Compound & Space group & Case & experiment & Theory & Remark & Result \\
\hline
monoclinic WP$_{2}$ & - & N$_{P}$ center (6-fold site), sublattice concentration 1/24 & - & GGA-PBEsol & - & substitution energy E$_{sub}$ 1.7 eV \\
Al5 Nb1 Ti1 W1 & P4/mmm & iron atom occupying a tungsten lattice site (Fe_{W}), 1/4 substitution & - & r²SCAN & - & a-axis length 3.897 angstrom; lattice constant c 8.290 angstrom; average distance from the dopant site to its 12 nearest neighbors 2.791 angstrom; lattice volume change on a per-atom basis -0.328 % \\
tetragonal NiPt$_{2}$Fe & P4/mmm, no. 123 & Ir$_{Ni}$ center, sublattice concentration 1/8 & - & r²SCAN & - & substitution energy E$_{sub}$ 0.6 eV \\
monoclinic FeSbSe(010) slab & P2$_{1}$/c, no. 14 & 12.1 Å thick & - & HISS & - & VBM depth below vacuum 5.0 eV \\
L12 Rh$_{3}$Ti(111) slab & - & 13.2 Å thick & bulk Rh3Ti (Pm-3m): band gap = 0 eV (a metal, no gap) & MS-PBEl & - & theoretical bandgap energy 0.0 eV \\
tetragonal SnIrRuTi & I$\bar{4}$m2, no. 119 & - & - & AM05 & - & DOS within ~0.4 eV of E$_{F}$ 0.387 states/eV per atom \\
trigonal Sn$_{2}$In$_{6}$Mg(0001) slab & P$\bar{3}$m1, no. 164 & 9.9 Å thick & - & GGA-PBEsol & doubtful & DOS within ~0.2 eV of E$_{F}$ 0.650 states/eV per atom \\
Bi3Te4 & R-3m & - & - & rVV10 & doubtful & DOS within ~0.2 eV of E$_{F}$ 0.512 states/eV per atom \\